1. diamond cubic elemental silicon (Fd-3m), carbon-tellurium pair (C_Si–Te_Si), charge +1, spin 1/2, about C3v symmetry, nucleus: Te with 3 Si at 2.58 Å, part of the defect, 2.97 Å from the atom with the most spin: HSE (remark: sensitive to the k-mesh; rough, as it's sensitive to the k-mesh; the isotropic part lacks core polarization; in a test radical the isotropic part was over 25% off the all-electron value) principal ¹²⁵Te hyperfine value (smallest in size) -1414 MHz, principal ¹²⁵Te hyperfine value (middle in size) -1414 MHz, principal ¹²⁵Te hyperfine value (largest in size) -1557 MHz